Calculated properties

r2SCAN+rVV10 run on AgP2Se6 (space group C2/c) finished: Ag 4d orbital occupancy per atom = 9.8, band center ε_4d − EF of occupied Ag states = -3.56 eV, P 3p orbital occupancy per atom = 3.0, Se 4p orbital occupancy per atom = 4.3, band center ε_4p − EF of occupied Se states = -2.71 eV
r2SCAN+rVV10 run on Y4PdTe2Se (space group P2/m) finished: ε″ (interband, 0.5 eV) = 44, ε″ (interband, 0.75 eV) = 29, ε″ (interband, 1 eV) = 17, ε″ (interband, 1.25 eV) = 10, ε″ (interband, 1.5 eV) = 6.4, ε″ (interband, 2 eV) = 5.5
r2SCAN+U shifted to the HSE06 gap run on TlBa2FeO5 (space group Cmc21) finished: computed absorption onset relative to the band gap = 0.27 eV, E_onset (direct absorption, α = 10/μm) = 3.57 eV, α_dir(589 nm) = 0.00 per μm, ideal solar cell efficiency η (thickness L = 0.5 μm, direct absorption) = 5.4 %
r²SCAN run on NdOs4B4 (space group P42/n) finished: 16 component of the elastic stiffness tensor in Voigt notation = 20.0 GPa